[HSE06] Mg3CdSSeTe2 (Cm): calculated direct gap E_g,dir = 2.382 eV
[HSE06] HfO3Sn (R3m), (0001) plane strained biaxially by -1.5%: calculated direct gap E_g,dir = 3.753 eV
[PBEsol] As3Ga2In4P3 (P3m1), external pressure of 2 GPa (remark: doubtful: the gap is so narrow that the bands may be crossed or inverted): calculated direct gap E_g,dir = 0.116 eV
[mBJ] AlInMgO4 (R3m), +2% strain applied along the [0001] axis: calculated direct gap E_g,dir = 4.760 eV